Q: What does PBEsol give for Sc4Zn in No. 139 (wavelength: 633, thickness: 10)?
A: The yellowness b* is -2, the chroma C* is 2, the share of sunlight that a flat surface absorbs is 43 %, the transmittance of daylight through a film 10 nm thick is 30 %, the width of the hyperbolic range of photon energy is 0.00 eV and the contrast of the reflectance between polarisations at 633 nm is 8 points.

Q: What does r2SCAN+rVV10 give for Hf2Se in Pnnm (wavelength: 633, thickness: 10)?
A: The yellowness b* is 1, the chroma C* is 1, the share of sunlight that a flat surface absorbs is 46 %, the transmittance of daylight through a film 10 nm thick is 23 %, the width of the hyperbolic range of photon energy is 0.00 eV and the contrast of the reflectance between polarisations at 633 nm is 4 points.

Task: estimate the r²SCAN result for Mn3Pd5 in Cmmm (wavelength: 827, thickness: 10).
Answer: yellowness b* -3, chroma C* 4, share of sunlight that a flat surface absorbs 41 %, transmittance of daylight through a film 10 nm thick 13 %, width of the hyperbolic range of photon energy 0.00 eV and contrast of the reflectance between polarisations at 827 nm 3 points

Q: What does PBEsol give for rock-salt terbium monotelluride (wavelength: 532, thickness: 10)?
A: The yellowness b* is 2, the chroma C* is 18, the share of sunlight that a flat surface absorbs is 45 %, the transmittance of daylight through a film 10 nm thick is 70 %, the width of the hyperbolic range of photon energy is 0.00 eV and the contrast of the reflectance between polarisations at 532 nm is 0 points.

Task: estimate the PBEsol result for Ru3Ge7 in Im-3m (wavelength: 555, thickness: 200).
Answer: yellowness b* -9, chroma C* 9, share of sunlight that a flat surface absorbs 47 %, transmittance of daylight through a film 200 nm thick 0.00 %, width of the hyperbolic range of photon energy 0.00 eV and contrast of the reflectance between polarisations at 555 nm 0 points

Task: estimate the r²SCAN result for Li4Pd3 in I4/mmm (wavelength: 2480, thickness: 10).
Answer: yellowness b* 2, chroma C* 3, share of sunlight that a flat surface absorbs 31 %, transmittance of daylight through a film 10 nm thick 39 %, width of the hyperbolic range of photon energy 0.00 eV and contrast of the reflectance between polarisations at 2480 nm 13 points

Task: estimate the PBEsol result for Mg3Pd4Bi in R-3m (wavelength: 633, thickness: 10).
Answer: yellowness b* 4, chroma C* 5, share of sunlight that a flat surface absorbs 36 %, transmittance of daylight through a film 10 nm thick 34 %, width of the hyperbolic range of photon energy 0.00 eV and contrast of the reflectance between polarisations at 633 nm 3 points

Task: estimate the r²SCAN result for LiMg3Ga3 in No. 63 (wavelength: 633, thickness: 10).
Answer: yellowness b* -6, chroma C* 6, share of sunlight that a flat surface absorbs 29 %, transmittance of daylight through a film 10 nm thick 18 %, width of the hyperbolic range of photon energy 0.00 eV and contrast of the reflectance between polarisations at 633 nm 29 points

Q: What does PBEsol give for Sc4PSe3 in No. 65 (wavelength: 633, thickness: 10)?
A: The yellowness b* is -3, the chroma C* is 3, the share of sunlight that a flat surface absorbs is 54 %, the transmittance of daylight through a film 10 nm thick is 58 %, the width of the hyperbolic range of photon energy is 0.00 eV and the contrast of the reflectance between polarisations at 633 nm is 6 points.

Task: estimate the r²SCAN result for iron distannide in No. 180 (wavelength: 555, thickness: 200).
Answer: yellowness b* 3, chroma C* 3, share of sunlight that a flat surface absorbs 36 %, transmittance of daylight through a film 200 nm thick 0.00 %, width of the hyperbolic range of photon energy 0.00 eV and contrast of the reflectance between polarisations at 555 nm 6 points

Q: What does r²SCAN give for α-yttrium trialuminide (wavelength: 633, thickness: 10)?
A: The yellowness b* is -3, the chroma C* is 3, the share of sunlight that a flat surface absorbs is 39 %, the transmittance of daylight through a film 10 nm thick is 14 %, the width of the hyperbolic range of photon energy is 0.00 eV and the contrast of the reflectance between polarisations at 633 nm is 2 points.

Task: estimate the r²SCAN result for Ca3RhC4 in No. 12 (wavelength: 1240, thickness: 10).
Answer: yellowness b* -2, chroma C* 3, share of sunlight that a flat surface absorbs 69 %, transmittance of daylight through a film 10 nm thick 53 %, width of the hyperbolic range of photon energy 0.00 eV and contrast of the reflectance between polarisations at 1240 nm 34 points

Task: estimate the PBEsol result for Cs6SiS4 in No. 186 (wavelength: 633, thickness: 10).
Answer: yellowness b* -4, chroma C* 6, share of sunlight that a flat surface absorbs 83 %, transmittance of daylight through a film 10 nm thick 87 %, width of the hyperbolic range of photon energy 0.00 eV and contrast of the reflectance between polarisations at 633 nm 2 points

Task: estimate the r²SCAN result for CrAl6 in No. 63 (wavelength: 633, thickness: 10).
Answer: yellowness b* -2, chroma C* 2, share of sunlight that a flat surface absorbs 38 %, transmittance of daylight through a film 10 nm thick 10 %, width of the hyperbolic range of photon energy 0.00 eV and contrast of the reflectance between polarisations at 633 nm 9 points

Q: What does PBEsol give for Ti2NbSn in No. 225 (wavelength: 633, thickness: 10)?
A: The yellowness b* is 3, the chroma C* is 3, the share of sunlight that a flat surface absorbs is 41 %, the transmittance of daylight through a film 10 nm thick is 18 %, the width of the hyperbolic range of photon energy is 0.00 eV and the contrast of the reflectance between polarisations at 633 nm is 0 points.

Task: estimate the r²SCAN result for Zr6MnZn5 in No. 123 (wavelength: 555, thickness: 200).
Answer: yellowness b* 1, chroma C* 1, share of sunlight that a flat surface absorbs 45 %, transmittance of daylight through a film 200 nm thick 0.00 %, width of the hyperbolic range of photon energy 0.00 eV and contrast of the reflectance between polarisations at 555 nm 1 points